Calculated properties

HSE run on Ge, substitutional sulfur impurity complexed with interstitial oxygen, lowest formation energy configuration for each q finished: minimum principal component of the elastic dipole tensor, charge state +1, Fermi level at the valence band maximum (positive for expansion) = 0.8 eV, P2 (principal elastic dipole components ordered P1 ≤ P2 ≤ P3, positive = expansive), q = +1, EF = E_VBM = 7.2 eV, largest elastic dipole eigenvalue at charge +1, Fermi energy at the valence-band maximum (positive if the lattice expands) = 16.1 eV
LAK on r²SCAN geometries run on a-InGaZnO (In:Ga:Zn = 1:1:2), O atom (bonded to 4 Zn at 1.92 to 2.06 Å), defect-free quenched configuration #8 (remark: such values missed their lab check; a learned potential made the glass) finished: ¹⁷O quadrupole coupling constant (C_Q) = -2.46 MHz
LAK + Landauer transport run on (41-51) twin grain boundary in WC-structured TaN (remark: the same calculation in r2SCAN missed its lab check on pure metals' clean boundaries; a lower structure may exist; sensitive to the cell, as the crystal has few channels) finished: AR = 175 fΩ m², mean electron reflection probability = 83.3 %, Landauer conductance divided by cross-sectional area = 0.004764 ×10¹⁵ S/m²
PBEsol on HSE06 geometries run on 4H-SiC, substitutional aluminum impurity at the silicon site complexed with a substitutional boron impurity at the carbon site, 4H polytype, charge +1, spin 1/2, on the hexagonal site of Si and the quasi-cubic site of C, about Cs symmetry, nucleus: C with 4 Si at 1.89 to 1.91 Å, 2.85 Å from the atom with the most spin, mean of 2 alike (remark: this charge is never the stable one; probably depends on the cell's size) finished: isotropic ¹³C hyperfine coupling constant = 3.94 MHz, dipolar part of the ¹³C hyperfine interaction, (A∥ − A_iso)/2 = 3.06 MHz, spin density integrated over the atom's Voronoi cell = 0.028 electrons
LDA run on polar orthorhombic (Pca21) HfO2 with C on 1.56% of the anion sites and compensating vacancies on 1.56% of the O sites, stress-free, Hf32CO62 cell (remark: not checked against measurements) finished: lattice constant a = 5.160 angstrom, lattice constant b = 4.998 angstrom, lattice parameter c = 5.019 angstrom
LDA on r²SCAN+rVV10 geometries run on a free-standing (112) film of 8 cation layers cut from tetragonal (P42/nmc) ZrO2, indexed on a 3.6 × 3.6 × 5.2 Å cell, with 1 × (O replaced by NH) on each face per 37 Å² cell (remark: not checked against measurements; the bare film is only metastable) finished: ΔE per O → NH substitution vs. the bare slab (NH3 in, H2O out, negative if favorable) = 0.747 eV
harmonic transition-state theory on RPBE//rev-vdW-DF2 run on Co(tmeda)(CH3)Cl* + H* -> Co(tmeda)Cl* + CH4* on the (0001) surface of cobalt, tmeda: tetramethylethylenediamine (remark: a pose with a barely broken bond is lower; the barrier may be far too high, as the path may not begin at the reactant's lowest pose; only an estimate, as no saddle converged; further bonds break past the saddle) finished: log10 of the backward rate constant in site⁻¹ s⁻¹ at 300 °C and unit coverages = -12.6
r²SCAN with HSE06 band edges run on rhombohedral BaTiO3 [R3m], Gd on Ba's site, in the growth that favours it most, with chemical potentials relative to the elements of -1.69 eV for Gd and -1.17 eV for Ba (remark: the guest's 4f shell is frozen; not checked against measurements) finished: E_form at the VBM (q = +1) = -3.13 eV, midgap formation energy = -1.15 eV
HSE06 on r²SCAN geometries run on amorphous In-Zn-O with In:Zn = 5:1, In atom (bonded to 5 O; 3.71 Å from the defect) at an O vacancy (charge +2; the missing O was bonded to 3 In and 1 Zn; nearest metals Zn at 2.1 Å, In at 2.4 Å, In at 2.5 Å, In at 2.6 Å and In at 3.1 Å) (remark: such values missed their lab check, which had only other elements; a learned potential made the glass) finished: ¹¹⁵In quadrupole coupling C_Q (eQV_zz/h) = 217 MHz
r²SCAN+rVV10 with HSE06 band edges + a hydrogenic model with r²SCAN's band mass run on α-As2Te3, interstitial silver, dopant-favourable growth limit, μ_Ag − μ_Ag(elemental) = -0.12 eV (remark: a lower state may be missing; not checked against measurements) finished: E_form at the VBM (q = 0) = 0.97 eV
r²SCAN+rVV10 run on a (100) superlattice of anatase TiO2 and SiO2, 2 and 2 cation planes in turn, stress-free, space group P2/m (remark: not checked against measurements) finished: computed band-gap energy = 3.35 eV
r²SCAN run on a-InGaZnO (In:Ga:Zn = 2:1:3), O atom (bonded to 2 In and 2 Zn; 2.95 Å from the defect) at an O vacancy with two H 3.6 and 3.9 Å away (charge +2; as one H on metal and a hydroxyl; the missing O was bonded to 1 In and 3 Zn; the metals nearest to the vacant site are Zn at 1.7 Å, Zn at 2.2 Å, Zn at 2.2 Å, In at 2.5 Å and Zn at 3.0 Å) (remark: such values missed their lab check; a learned potential made the glass) finished: ¹⁷O quadrupole coupling constant (C_Q) = 5.20 MHz, quadrupolar asymmetry = 0.26
optB88-vdW//rev-vdW-DF2 run on Mo(CH3C(CH2)(CH3)N)((CH3)3CN)(N(CH3)2)2 adsorbed on Si-terminated Mo5Si3(110) (remark: the same calculation in rev-vdW-DF2 missed its lab check) finished: energy of formation from Mo(s), CH4(g), NH3(g) and H2(g) = 8.03 eV
r²SCAN ΔSCF on r²SCAN+rVV10 geometries run on amorphous HfO2 bearing 6.7 OH groups per square nanometer, surface Hf atom (bonded to 6 O, and to Br of the adsorbate; 3.1 Å below the adsorbate-free surface's top heavy atom) beside reacted SiBr4 (split into Br3Si (on O) and Br (on Hf)), at a coverage of 0.84/nm² (remark: its lab check passed, but had no case like this; one small patch, and a learned potential made the glass; its calibration, in a metal, may not carry over; other products may be lower; less sure for a transition metal in a compound) finished: binding energy Eb of the hafnium 4f7/2 level with respect to the vacuum level of the surface without adsorbates (calibrated to one measured line) = 21.07 eV
r²SCAN on HSE06 geometries run on α-Al2O3 [R-3c], interstitial Rh, charge 0, spin 1/2, about C1 symmetry, nucleus: O with 4 Al at 1.89 to 2.01 Å and 1 Rh at 2.41 Å, 2.41 Å from the atom with the most spin (remark: the sign means little, as η is near 1) finished: ¹⁷O nuclear quadrupole coupling e²Qq/h = -1.51 MHz
HSE06 on r²SCAN geometries run on GaN (P63mc) with P on 6.25% of the N sites (2.7×10²¹ cm⁻³), periodic array of neutral dopants, at the undoped r2SCAN lattice, no spin-orbit coupling (remark: not checked against measurements) finished: doping-induced conduction band edge shift (aligned at the host cores) = 0.076 eV, Bloch character retained by the conduction band edge = 88 %, CBM weight on P = 1.1 %
r²SCAN+rVV10 run on wurtzite-phase Al0.67Sc0.33N (0001) layer between two grounded Co (0001) contacts, 8 cation planes thick, ordered alloy with zigzag chains of the rarer cation, hcp Co strained to fit the film, abrupt single-domain model, at the interface that the polarization points away from (remark: not checked against measurements; an electrode reconstructed) finished: area-normalised count of contacts from film scandium to electrode cobalt = 15.7 per nm², length of the shortest contact between scandium in the film and cobalt in the electrode = 2.61 angstrom, ⟨d⟩ of Sc(film)–Co(electrode) contacts = 3.01 angstrom
RPBE run on single Cr atom adsorbed on Hf(0001) (remark: the same calculation in r2SCAN+rVV10 missed its lab check on barriers; the search for paths was incomplete; the slab's magnetism may be an artefact) finished: Ed (hopping, easiest direction) = 0.058 eV
HSE run on ordered Hf0.5Zr0.5O2 [Pc], substitutional tantalum impurity at the hafnium site, polar orthorhombic phase, Hf and Zr on alternating (001) planes, -1 charge state, spin S = 1, ≈C1 symmetry finished: net unpaired spin on all hafnium atoms combined = 0.06 electrons, net unpaired spin on all oxygen atoms combined = 0.50 electrons, net unpaired spin on all tantalum atoms combined = 1.27 electrons, net unpaired spin on all zirconium atoms combined = 0.17 electrons
r²SCAN run on hexagonal titanium aluminum nitride (Ti2AlN) [P63/mmc], one extra Sn atom, on an Al site, having kicked out the Al atom finished: Sn magnetic moment = 0 μ_B, relaxation volume = 16.1 Å³, d_min(Sn-Ti) = 2.82 angstrom, d_min(Sn-Al) = 3.03 angstrom
r²SCAN run on N-decorated O vacancy near the interface of amorphous Al2O3 on amorphous InGaZnO4, within non-crystalline InGaZnO4, 2.4 Å from interface no. 1 (remark: one site in one model; a metastable level in HSE06; the glass itself may hold the carrier; the defect moves or rebonds away from this site; includes a wider rearrangement of the stack; the same calculation in HSE06 missed its lab check) finished: +5/+4 trap level above the valence band edge of amorphous InGaZnO4 = 1.30 eV
HISS run on threefold-coordinated Si with two O and one Si neighbours and an unpaired dangling bond, near the SiO2/Si(110) interface, 1.4 Å into the amorphous SiO2 from interface 1, total charge 0, reaction: Si-H + NH3 → Si-NH2 + H2 (remark: one path at one site in one model; an end point may not be fully relaxed; more than one step, with one saddle converged; not checked against measurements) finished: energy of the activated complex (ref. charge-neutral passivated site alone and free NH3) = 1.98 eV
r²SCAN on HSE06 geometries run on monoclinic Ga2O3, substitutional beryllium impurity at the gallium site complexed with a substitutional indium impurity at the gallium site, charge 0, spin 1/2, on the Ga site with 4 O at a mean 1.84 Å and the Ga site with 6 O at a mean 2.00 Å, about C1 symmetry, nucleus: O with 1 Be at 1.84 Å, 1 Ga at 2.10 Å and 1 In at 2.22 Å, with the most spin finished: ¹⁷O nuclear quadrupole coupling e²Qq/h = -12.0 MHz, spin density integrated over the atom's Voronoi cell = 0.794 electrons
rev-vdW-DF2 run on reaction MoH2(Cp)* → MoH2* + (Cp)* on Mo/Si-terminated tetragonal MoSi2(110) (remark: this method missed its lab check) finished: activation energy from the adsorbed reactant = 1.93 eV
DD-PBE0 on HSE06 geometries run on MgO [Fm-3m], Ti on Mg's site next to a vacancy of Mg, charge -2, spin 1, about C2v symmetry, nucleus: Ti with 6 O at 2.09 to 2.21 Å, part of the defect and with the most spin (remark: transition-metal guests' couplings missed their lab check; the orbital term is left out, and may be large) finished: axial component of the ⁴⁷Ti hyperfine tensor, (A∥ − a_iso)/2 = -7.71 MHz
HSE run on cubic ordered Ga0.75Al0.25P [P-43m], interstitial hydrogen, ordered alloy, chemical potentials referenced to the elemental phases (remark: a lower state may be missing; not checked against measurements) finished: midgap formation energy = 1.48 eV, stable charge state q at midgap EF = 1 e, E_form at the VBM (q = +1) = 0.34 eV, E_form at the VBM (q = -1) = 2.92 eV
binary-encounter-Bethe (BEB) theory on G0W0 levels//ωB97X-D3(BJ) run on gaseous AlMe2(StBu), name: (tert-butanethiolato)dimethylaluminium (remark: not checked against measurements) finished: ⟨σ_ion v⟩ for Maxwellian electrons at kT_e = 2 eV = 7.8e-16 m³/s, ⟨σ_ion v⟩ for Maxwellian electrons at kT_e = 3 eV = 6e-15 m³/s, ⟨σ_ion v⟩ for Maxwellian electrons at kT_e = 5 eV = 3.8e-14 m³/s, ⟨σ_ion v⟩ for Maxwellian electrons at kT_e = 10 eV = 1.9e-13 m³/s
HSE run on α-quartz SiO2 [P3221], substitutional boron impurity at the silicon site complexed with a substitutional hafnium impurity at the silicon site, charge 0, spin 1/2, about C1 symmetry, nucleus: Si with 4 O at 1.60 to 1.62 Å, 3.35 Å from the atom with the most spin (remark: the isotropic part lacks core polarization) finished: eigenvalue of A(²⁹Si) closest to zero = -0.03 MHz, ²⁹Si hyperfine parameter A2 (principal values ordered by magnitude) = 0.83 MHz, largest-magnitude principal component of A(²⁹Si) = 0.96 MHz
PBEsol on HSE06 geometries run on rutile SnO2 [P42/mnm], Ga on Sn's site next to Sb on Sn's site, charge +1, spin 1/2, about Cs symmetry, nucleus: O with 1 Ga at 1.99 Å and 2 Sn at 2.07 Å, 2.8 Å from the atom with the most spin, mean of 2 alike finished: isotropic ¹⁷O hyperfine constant A_iso = -1.94 MHz, anisotropic ¹⁷O hyperfine coupling constant b (A∥ = a + 2b) = -8.66 MHz, ¹⁷O nuclear quadrupole coupling e²Qq/h = 5.71 MHz, spin density integrated over the atom's Voronoi cell = 0.056 electrons
transition-state theory on RPBE with r²SCAN+rVV10's prefactor run on single Ge atom adsorbed on Zn(0001) (remark: the same calculation in r2SCAN+rVV10 missed its lab check on barriers; only a scale, as the barrier is under 3 kT) finished: surface-diffusion hop rate per path, lowest-barrier direction, 100 °C = 2.1e+11 s⁻¹, surface-diffusion hop rate per path, lowest-barrier direction, 250 °C = 4.4e+11 s⁻¹, surface-diffusion hop rate per path, lowest-barrier direction, 400 °C = 6.6e+11 s⁻¹
r²SCAN run on interstitial Pd in amorphous Ru70Ta30, relaxed from the largest voids, site-averaged (remark: a learned potential made the glass) finished: Pd Bader charge at the local minimum = -0.73 e, Bader volume of Pd at its equilibrium site = 16.0 Å³, Pd magmom, relaxed site = 0 μ_B, nearest-neighbour distance from Pd at its equilibrium position = 2.52 angstrom
r²SCAN run on gallium nitride (GaN), substitutional fluorine impurity at the nitrogen site complexed with a substitutional manganese impurity at the gallium site, q = +1, point group Cs finished: ⟨d(F–Ga)⟩ over 3 Ga neighbors of the defect F = 2.149 angstrom, total spin magnetic moment = 5 μ_B